O_S in Mg3HgS4 (P-43m) was studied in r²SCAN, against HSE06's band edges, where its defect's donor level, below the conduction-band bottom equals 2.67 eV, its defect's deepest level, from the nearer band edge equals 0.31 eV, its peak of the defect's emission equals 1.88 eV and its defect's classical barrier to capture equals 1.13 eV.

Within a hydrogen-like model (on r²SCAN+rVV10's band mass), Li_i in As2Te2S (R-3m) (remark: a hydrogen-like estimate) is found to have a defect's donor level, below the conduction-band bottom of 0.00 eV and a defect's deepest level, from the nearer band edge of 0.00 eV.

Pd_i in rhombohedral lanthanum aluminum oxide (R-3c) was studied in r²SCAN, against HSE06's band edges, where its defect's donor level, below the conduction-band bottom equals 1.78 eV and its defect's deepest level, from the nearer band edge equals 2.51 eV.

N_i in MgBeSn2P4 (I-4) was studied in r²SCAN, against HSE06's band edges, where its defect's donor level, below the conduction-band bottom equals 1.59 eV, its defect's acceptor level, above the valence-band top equals 0.97 eV and its defect's deepest level, from the nearer band edge equals 0.91 eV.

Sn on Zr's site in ZrW2O8 (P213) was studied in r²SCAN, against HSE06's band edges, where its defect's donor level, below the conduction-band bottom equals 4.06 eV, its defect's acceptor level, above the valence-band top equals 4.47 eV and its defect's deepest level, from the nearer band edge equals 1.12 eV.

Within r²SCAN, against HSE06's band edges, interstitial Au in Lu2Zr2O7 (C2/m) is found to have a defect's donor level, below the conduction-band bottom of 2.47 eV, a defect's acceptor level, above the valence-band top of 3.35 eV and a defect's deepest level, from the nearer band edge of 2.47 eV.

Interstitial Li in AlSiCN (P3m1) was studied in a hydrogen-like model (on r²SCAN's band mass) (remark: a hydrogen-like estimate), where its defect's donor level, below the conduction-band bottom equals 0.07 eV and its defect's deepest level, from the nearer band edge equals 0.07 eV.

N on O's site in Sr12Al14O33 (I-4) was studied in r²SCAN, against HSE06's band edges, where its defect's donor level, below the conduction-band bottom equals 1.56 eV, its defect's deepest level, from the nearer band edge equals 1.28 eV and its height of N's acceptor level above the valence-band top equals 1.28 eV.

Within a hydrogen-like model (on r²SCAN's band mass), Ag_i in Cu2CdSnSe2S2 (C2) (remark: a hydrogen-like estimate) is found to have a defect's donor level, below the conduction-band bottom of 0.01 eV and a defect's deepest level, from the nearer band edge of 0.01 eV.

Se_i in rock-salt calcia (Fm-3m) was studied in r²SCAN, against HSE06's band edges, where its defect's donor level, below the conduction-band bottom equals 3.89 eV, its defect's acceptor level, above the valence-band top equals 3.81 eV and its defect's deepest level, from the nearer band edge equals 1.50 eV.

Interstitial P in Cs2In2Sb3 (P21/c) was studied in r²SCAN+rVV10, against HSE06's band edges, where its defect's donor level, below the conduction-band bottom equals 1.08 eV, its defect's acceptor level, above the valence-band top equals 0.67 eV and its defect's deepest level, from the nearer band edge equals 0.67 eV.

Co_Ge in Ag2CdGeS4 (Pna2_1) was studied in r²SCAN, against HSE06's band edges, where its defect's donor level, below the conduction-band bottom equals 1.52 eV, its defect's acceptor level, above the valence-band top equals 0.89 eV and its defect's deepest level, from the nearer band edge equals 0.89 eV.